Calculated properties

[GGA-PBEsol] TiS (space group P-6m2): frequency of the lowest Γ-point optical mode (negative values denote imaginary frequencies) = 345.7 1/cm
[PET-MAD-S 1.6 (machine-learned potential)] YGa₂AlN₄ (space group Pm, #6): frequency of the lowest Γ-point optical mode (negative values denote imaginary frequencies) = 126.4 1/cm